Calculated properties

crystal & case & method & remark & ionisation energy (mean of both faces) [eV] & electron affinity (mean of both faces) [eV] & computed band gap (counting any surface states) [eV] \\
\hline
unsupported (110) nanosheet comprising 8 cationic layers of m-ZrO2 (P21/c) & uncapped, lattice free to relax in plane, pre-relaxation areas & HSE06 on r2SCAN+rVV10 geometries & not checked against measurements; the k-mesh can miss a band edge & 6.87 & 1.57 & 5.3 \\